First-principles data

[GGA-PBEsol] BaAg₂MnTe₄ (I222, No. 23): formation energy = -0.39 eV/atom
[GGA-PBEsol] GeNbF₆ (Fm3̄m, No. 225) (remark: doubtful: the average over energy may be far from the value at the Fermi level itself, and can even change the other way): density of states within about 0.2 eV of the Fermi level = 1.746 states/eV per atom